Simulation summary

We ran r2SCAN on a free-standing [111] nanowire (d = 0.87 nm) of RuSi (Pm-3m, no. 221) (wire stoichiometry Ru12Si12, 24 atoms in the 1D unit cell, temperature 300 K, axial current flow) (remark: not checked against measurements) and found that its conductance in the ballistic limit is 6.96 G₀, its G_ballistic/A is 0.915 ×10¹⁵ S/m², its conductance per unit cross section relative to bulk in the ballistic limit is 2.10 and its bulk-normalized conductivity (CRTA, same τ as bulk) is 0.804.
We ran RPBE on r2SCAN geometries on vacancy-mediated migration of Re in AlRh (Pm-3m, no. 221) (occupying the Al lattice site, associated with a missing Al atom) (remark: not checked against measurements) and found that its solute–vacancy binding energy (positive = attractive) is 0.04 eV.
When a 3-atom Zn cluster on the bare TiC(100) surface (minimum-energy surface-parallel geometry) is calculated with r2SCAN+rVV10, the shortest Zn-Zn distance in the cluster is 2.42 Å, the shortest bond length to surface C is 2.04 Å, the cluster charge by Bader (QTAIM) partitioning is 0.66 e, the sum of the Hirshfeld spin moments of the cluster atoms is 0.0 μB and the cluster/support interaction energy with the isolated cluster kept at its adsorbed geometry (positive for attraction) is 3.62 eV.
We ran PBEsol on r2SCAN geometries on vacancy-mediated migration of vanadium in Ni2Si (Pnma, no. 62) (substitutional on the Ni site, paired with a Ni vacancy, b < a < c setting) (remark: not checked against measurements) and found that its solute–vacancy binding energy (positive = attractive) is 0.17 eV.
We ran RPBE ΔSCF on r2SCAN+rVV10 geometries on a surface Ti atom (bonded to 9 Ti, and to 2 Cl of the adsorbate; 0.1 Å above the adsorbate-free surface's top heavy atom; one of 2 alike) beside the adsorbed product of the step MoCl5 → MoCl4* + Cl* on pristine Ti(0001) (θ = 0.84 nm⁻²) (remark: its lab check passed, but had no case like this; the product may have lower forms) and found that its Ti 2p3/2 BE (vs. EF, one-point calibration to experiment) is 453.85 eV and its Ti 2p3/2 chemical shift referenced to the substrate's own Ti 2p3/2 line is 0.12 eV.
When a-In-W-O (In:W = 14:1) containing an H_i defect (156-atom supercell, sample 6, EF at the CBM, referenced to ½H2) is calculated with HSE06 (remark: a learned potential made the glass; not checked against measurements), the E_form (q = +1, most stable site) is -1.58 eV, the formation energy at the energetically preferred site for net charge -1, taking only the hydride form for the -1 state is 0.95 eV and the minimum formation energy across sites in the -1 charge state (O–H configuration with two electrons trapped nearby) is 0.42 eV.
When the reaction W((CH3)3CN)2(N(CH3)2)2* → W((CH3)3CN)(N(CH3)2)2* + (CH3)3CN* on W(110) is calculated with harmonic transition-state theory on rev-vdW-DF2 (remark: this method missed its lab check on barriers), the log10 kf(200 °C) in s⁻¹ is 8.0, the log10 kf(300 °C) in s⁻¹ is 9.0, the log10 kf(400 °C) in s⁻¹ is 9.7, the log10 of the reverse rate coefficient in s⁻¹ per surface site at 300 °C, for unit coverages of the reacting species is -7.3 and the log10 γ at 300 °C, γ = reaction probability per gas-surface collision is 0.0.
We ran TASK on an O vacancy near the a-SiO2/monolayer-MoS2 interface (at a depth of 4.0 Å in amorphous SiO2 from interface 2, 2-fold coordinated by Si) (remark: one site in one model; the same calculation in HSE06 missed its lab check) and found that its effective correlation energy U for defect charge q = +1 is -0.06 eV.
When a Sn substitutional on Se in ZnMgSe2 (P-4m2, no. 115) (chemically ordered alloy) is calculated with r2SCAN+rVV10 with HSE06 band edges (remark: the host's gap may be too narrow), the trap level Et − Ev (1+/0) is 1.32 eV, the trap depth Ec − Et (1+/0) is 1.62 eV, the trap level Et − Ev (0/1-) is 2.03 eV and the trap depth Ec − Et (0/1-) is 0.92 eV.
We ran B3LYP-D4/C-PCM with 12 explicit outer waters on aqueous [Co(C3H4N2)2(OH)(H2O)3]⁺ (octahedral, quartet, ligand bound by 2 ring N, protonated at ring N ×2; ligand, in any protonation state: pyrazole) and found that its mean coordination bond length ⟨Co–N(ring)⟩ is 2.138 Å, its mean Co–O(hydroxo) distance is 2.030 Å, its d_avg(Co–OH₂) is 2.194 Å, its count of donated hydrogen bonds to outer-sphere water is 7 and its number of solute–outer water hydrogen bonds with the solute as acceptor is 3.
When a single silver adatom on copper (100) subjected to 3% in-plane biaxial compression is calculated with transition-state theory on r2SCAN+rVV10 (remark: not checked against measurements), the hop frequency per pathway in the easiest direction at 25 °C is 900000 s⁻¹, the hop frequency per pathway in the easiest direction at 100 °C is 1.7e+07 s⁻¹, the hop frequency per pathway in the easiest direction at 250 °C is 5e+08 s⁻¹ and the hop frequency per pathway in the easiest direction at 400 °C is 3.3e+09 s⁻¹.
When a single Sc_Ru defect on a site 3.9 Å under the stepped (10-15) surface of Ru is calculated with rev-vdW-DF2, the h_Sc above the clean-surface top atomic plane is -3.82 Å, the off-site displacement of Sc is 0.07 Å, the d_min(Sc–Ru) is 2.67 Å, the Bader charge on Sc is 1.36 e and the largest shift in a host atom's position is 0.14 Å.
We ran LAK on r2SCAN geometries on the O atom (of those within 4 Å) whose 1s level changes most at an O vacancy holding one H (charge -1; with two electrons trapped on metals) in amorphous In-Ga-Zn oxide (In:Ga:Zn = 3:2:1) (remark: such values missed their lab check; a learned potential made the glass; most sites may ionize in a larger cell; some sites include a lasting rearrangement of the glass; most sites are probably less stable than at charge +1) and found that its mean abs(C_Q) of ¹⁷O over 32 sites is 3.66 MHz, its minimum magnitude of the ¹⁷O quadrupolar coupling constant C_Q over 32 sites is 1.49 MHz, its largest absolute ¹⁷O quadrupole coupling constant C_Q among 32 sites is 6.58 MHz, its spread (1 s.d.) in the absolute value of the nuclear quadrupole coupling constant C_Q of ¹⁷O among 32 sites is 1.25 MHz, its ¹⁷O C_Q magnitude (mean of the 8 sites with 2 In and 1 Ga neighbors) is 4.27 MHz and its mean magnitude of the nuclear quadrupole coupling constant C_Q of ¹⁷O over the 3 sites bonded to 2 In, 1 Ga and 1 Zn is 2.97 MHz.
When the aqueous cleavage of the Si-O bond of Si(OH)-O at a corner of the cube Si8O12, whose other corners bear H (a cluster model of SiO2) by water (helped by H3PO4) (3 additional explicit water molecules, 1 M etchant, associative mechanism) is calculated with ωB97M-V/C-PCM//B3LYP-D4 (remark: this method missed its lab check; the change with temperature is unreliable), the decadic logarithm of the Eyring–Polanyi rate per bond in s⁻¹ at 80 °C with etchant at 1 mol dm⁻³ is -3.1 and the decadic logarithm of the Eyring–Polanyi rate per bond in s⁻¹ at 160 °C with etchant at 1 mol dm⁻³ is -2.2.
When CH3OH oxidative addition at Ir(Me-amd)(CO) forming IrH(Me-amd)(CH3O)(CO) in the gas phase (Me-amd: N,N'-dimethylacetamidinate) is calculated with ωB97X-D3(BJ), the O–H distance in the product (broken bond) is 2.96 Å, the Mayer bond order of the broken O-H bond in the product is 0.04, the d(Ir–O) of the new bond in the product is 1.94 Å, the MBO of the newly formed Ir–O bond in the product is 0.81, the d(Ir–H) of the new bond in the product is 1.54 Å and the MBO of the newly formed Ir–H bond in the product is 0.95.
When F impurity in the Σ5 (001) twist GB of fcc Rh (Rh substitutional site, 0.5 Å off the boundary plane, 1 solute/0.72 nm²) is calculated with r2SCAN (remark: this method missed its lab check), the segregation energy relative to a substitutional site in bulk Rh (negative = favorable segregation) is -1.37 eV.
When a Si atom (bonded to N and 3 C) of intact adsorbed SiMe3(NMe2) on ZnO(0001) (wurtzite, hydroxylated, 5.6 bridging OH/nm²) (θ = 0.92 nm⁻²) is calculated with PBEsol ΔSCF on r2SCAN+rVV10 geometries (remark: its lab check passed, but had no case like this; the slab has an unscreened polarization field; the slab's own field lowers the top's lines by roughly 0.2 eV against the substrate's; a bond of the surface opens), the EB(Si 2p3/2) (adsorbate-free surface E_vac = 0, calibrated to one experimental line) is 104.81 eV.
When the reaction Mo((CH3)3CN)2(N(CH3)2)2* → Mo(CH3C(CH2)(CH3)N)((CH3)3CN)(N(CH3)2)2* + H* on Si-terminated tetragonal MoSi2(112) precovered with 1.8 (CH3)3CN per nm² (in-plane cell area 1.65 nm²) is calculated with harmonic transition-state theory on optB88-vdW//rev-vdW-DF2 (remark: the same calculation in rev-vdW-DF2 missed its lab check on clean surfaces' barriers; the surface itself rearranges; may be too fast, as any rise to the separated fragments isn't counted), the log10 kf(200 °C) in s⁻¹ is -7.2, the log10 kf(300 °C) in s⁻¹ is -3.6, the log10 kf(400 °C) in s⁻¹ is -1.1 and the base-10 logarithm of the reaction probability per incident gas molecule at 300 °C, if not blocked by the layer is -14.6.
We ran r2SCAN-D4//ωB97X-D3(BJ) on the gas-phase dissociative ionization e⁻ + CoH(iPr-amd) → CoH⁺ + iPr-amd + 2 e⁻ (iPr-amd: N,N'-diisopropylacetamidinato) (remark: not checked against measurements) and found that its 0 K thermochemical threshold energy is 11.65 eV.
We ran DD-PBE0 on r2SCAN geometries on interstitial Co in amorphous Y2O3 (averaged over cells with only the lowest-energy site of each counted) (remark: not checked against measurements; a learned potential made the glass) and found that its trap level Et − Ev (3+/2+) is 1.79 eV, its trap level Et − Ev (2+/1+) is 3.46 eV and its trap level Et − Ev (1+/0) is 4.54 eV.
We ran HSE06 on interstitial Pd in MgZn3Se4 (P-43m) (an ordered alloy) (remark: a lower state may be missing; this method missed its lab check) and found that its lowest stable net charge is 0.00 e.
We ran one-shot HSE06 on r2SCAN+rVV10 orbitals and geometries on anatase TiO2 (101) (bulk I41/amd, free-standing slab, 6 cation layers) (bare 2×1 supercell of 39 Å² with 1 Zr substituting for Ti, dopants at mid-film) (remark: not checked against measurements; the k-mesh can miss a band edge) and found that its ionization potential (IP) at the face with the higher vacuum level is 8.42 eV and its IE (lower-E_vac face) is 8.35 eV.
When a Pt substitutional on Ga in wurtzite GaN (P63mc, no. 186) (charge +2, spin 1/2, about Cs symmetry, nucleus: Ga with 4 N at 1.92 to 1.97 Å, 3.29 Å from the atom with the most spin, mean of 2 alike) is calculated with HSE06 (remark: rough, as it's sensitive to the k-mesh; the isotropic part lacks core polarization), the smallest-magnitude principal value of the ⁶⁹Ga hyperfine tensor is -5.82 MHz, the middle principal value of A(⁶⁹Ga) by magnitude is -16.6 MHz and the ⁶⁹Ga A-tensor eigenvalue of largest magnitude is -19.6 MHz.
We ran LAK on r2SCAN geometries on a Zn atom (bonded to 5 O at 1.99 to 2.16 Å) in In-Zn-O in the amorphous phase (In:Zn at. ratio 1:5) (defect-free, melt-quenched sample 5) (remark: such values missed their lab check; a learned potential made the glass; the sign means little, as η is near 1) and found that its ⁶⁷Zn quadrupolar coupling constant C_Q is 11.6 MHz.